Computed values

Formula & Case & Method & Remark & Electric quadrupole coupling constant C_Q of the O-17 nucleus [MHz] \\
\hline
low-density amorphous InGaZnO4 (5.24 g/cm³) & O atom (bonded to 1 In and 2 Ga at 1.85 to 2.18 Å), non-defective cell, melt-quench realization 3 & HSE06 on r2SCAN geometries & such values missed their lab check; a learned potential made the glass & 4.52 \\